[r²SCAN+rVV10] Ba2RhCu2 in R-3m: layer thickness between outermost nuclei = 4.95 Å, layer strain when freed = 0.6 %, layer spacing in the crystal = 9.29 Å, shortest contact between layers = 4.24 Å
[r²SCAN+rVV10] antifluorite dirubidium sulfide in Fm-3m, no. 225, (110) slab, terminated by half a layer of Rb2S over Rb2S, from the bulk band edges: electron affinity = 1.32 eV